Calculated properties

r2SCAN+rVV10 run on α-cristobalite SiO2(101) slab with 4.9 single Si–OH groups per square nanometer of surface, reaction O-Ge(OEt)3* + Te(SiMe3)2 → O-Ge(OEt)2(Te(SiMe3))* + SiMe3(OEt) (ligand swap with a co-reactant; following O-H* + Ge(OEt)4 → O-Ge(OEt)3* + EtOH; the grafted Ge is bonded to one O of the surface), simulation box cross-sectional area: 1.63 nm2 finished: highest occupied orbital energy E_HOMO of the reacted slab (vacuum level at zero, any gaseous product desorbed) = -5.60 eV, vacuum-aligned lowest empty level of the slab after reaction and purge of any gaseous product = -1.60 eV, μ_after − μ_before for the surface in this step (per cell, outward component, without any gaseous product) = 0.54 e Å